Computed values

| Crystal | Symmetry | System | Theory | Strain energy E_s [meV atom⁻¹] | Mean in-plane stress σ_∥ (positive = tensile) [GPa] |
|---|---|---|---|---|---|
| In₂GaAlAs₄ | Pmm2 | -2.4% equibiaxial strain in (100), other strain components zero | PET-MAD-S 1.6 (machine-learned potential) | 14.09 | -3.870 |